According to r2SCAN+rVV10, the reaction SiH4 → SiH3* + H* (opening one of the surface's Si-Ge bonds) on H-covered Si₀.₅Ge₀.₅(100)-(2×1) in which both atoms of every dimer carry one H each (1.22 nm² cell) (remark: this method missed its lab check on barriers; one random arrangement of the alloy) has an Ea from the adsorbed state of 2.10 eV and an apparent barrier (transition state vs. separated reactants) of 1.90 eV.
According to RPBE//r2SCAN+rVV10, the reaction SiH2* → SiH* + H* (decomposition of an adsorbed fragment; the group's H moves to a surface Si atom that is bonded to its site) bridging neighbouring atoms of two dimers in one row (Si and Si) on otherwise clean silicon (001)-(2×1) surface (2.36 nm² cell) (remark: r2SCAN+rVV10 missed its lab check on barriers; the reference surface relaxed to a lower form) has an activation energy barrier (Ea) of 0.79 eV and a ΔE‡_rev of 0.80 eV.
According to ωB97M-V//r2SCAN+rVV10, the reaction O-Hf(C5H5)(NMe2)2* + MeOH → O-Hf(C5H5)(NMe2)(OMe)* + HNMe2 (co-reactant's ligand exchange; following O-H* + HfCp(NMe2)3 → O-Hf(C5H5)(NMe2)2* + HNMe2; the grafted Hf is bonded to one O of the surface) on OH-terminated α-cristobalite SiO₂(101), 4.9 single SiOH/nm² (1.63 nm² cell) (remark: r2SCAN+rVV10 missed its lab check on barriers; a higher saddle may lie on the way; a lower path may exist; the saddle covers only part of the step) has an activation barrier from the adsorbed state of 0.55 eV, an apparent activation energy (TS relative to the separated reactants) of -0.23 eV and a reverse barrier from the adsorbed products of 0.55 eV.
At the ωB97M-V//r2SCAN+rVV10 level, the reaction Hf(NEtMe)4 → HfC12H32N4(H)* (in which the surface's O-H bond parts, with what it took from the surface in brackets; Hf(NEtMe)4 = tetrakis(ethylmethylamido)hafnium) at a full inhibitor layer of bis(dimethylamino)dimethylsilane (bound by SiMe2(NMe2)2 + H* → SiC4H12N* + C2H7N; 1.7 per nm²), less one molecule per cell, on amorphous HfO₂ with 6.7 OH/nm² (1.19 nm² cell) (remark: not checked against measurements; crowded by its periodic images; one patch of a glass that a learned potential made) shows an Ea from the adsorbed state of 0.15 eV.
At the ωB97M-V//r2SCAN+rVV10 level, the reaction BuSH → SBu* + H* (by S-H scission; BuSH = butanethiol) on native oxide of tungsten, modeled as amorphous WO₃ with 4.1 OH per nm² (1.46 nm² cell) (remark: r2SCAN+rVV10 missed its lab check on barriers; one patch of a glass that a learned potential made) shows an Ea from the adsorbed state of 1.37 eV and an apparent barrier (transition state vs. separated reactants) of 0.52 eV.
According to r2SCAN+rVV10, the etch step (*N)2(*NH)SiF + H2O(g) → (*N)2SiF(OH)···*NH2 (H2O adding across the Si-N back bond (to *NH)) on β-Si₃N₄(0001) slab capped with 6.0 OH/nm² and 6.0 NH/nm² (1.50 nm² cell) (remark: this method missed its lab check on barriers; the surface is metastable, as it has a lower form) has an energy barrier from the adsorbed reactants to the transition state of 1.86 eV, an E(TS) − E(separated reactants) of 1.24 eV and a backward activation energy Ea,b of 0.70 eV.
According to HSE06-D3(BJ)//r2SCAN+rVV10, the reaction Cl* + H* → HCl(g) (recombinative desorption) with one atom from each of two neighbouring top atoms that aren't dimerised (GeH-Cl and GeH-H) on Ge(001)-2×1, otherwise covered with H, at +1.5% in-plane strain (2.64 nm² cell) (remark: r2SCAN+rVV10 missed its lab check on barriers; a lower path may exist) has an activation energy barrier (Ea) of 2.01 eV and a reverse barrier from the adsorbed products of 1.61 eV.
At the RPBE//r2SCAN+rVV10 level, the ligand transfer F* + Hhfac → hfac* + HF, which hands hfac to a top Al atom (originally bonded to 2 O and 2 F) on a-Al₂O₃ with 7.2 F/nm² (1.11 nm² cell) (remark: r2SCAN+rVV10 missed its lab check on barriers; a lower path may exist; one patch of a glass that a learned potential made; the barrier may be largely the molecule's release from another site; the surface is metastable, as it has a lower form) shows an intrinsic activation energy (relative to the adsorbed reactant) of 1.29 eV, an energy of the transition state relative to the isolated reactants of 1.00 eV and a reverse barrier from the adsorbed products of 0.57 eV.
At the HSE06-D3(BJ)//r2SCAN+rVV10 level, the reaction NH3(g) → NH2* + H* (dissociative adsorption; NH2 goes to the Ga atom and H to the N atom) at two bonded surface atoms (bare Ga and bare N) on clean In₀.₂₅Ga₀.₇₅N (101̄0) (1.39 nm² cell) (remark: r2SCAN+rVV10 missed its lab check on barriers; one random arrangement of the alloy) shows an activation barrier from the adsorbed state of 0.84 eV, an apparent activation energy (TS relative to the separated reactants) of -0.76 eV and a ΔE‡_rev of 1.28 eV.
According to r2SCAN+rVV10, the reaction SiCl2(g) → SiCl2* (addition to dangling bonds; the Si atom bridges the two sites) at an atom of a step's edge and the lower terrace's nearest (bare Si and bare C) on stepped 4H-SiC(0001̄) surface with bilayer steps, H-terminated except at the reaction site (2.62 nm² cell) (remark: this method missed its lab check on barriers; a barrierless path may exist) has an activation barrier from the adsorbed state of 0.10 eV, an apparent activation energy (TS relative to the separated reactants) of -1.69 eV and a ΔE‡_rev of 2.40 eV.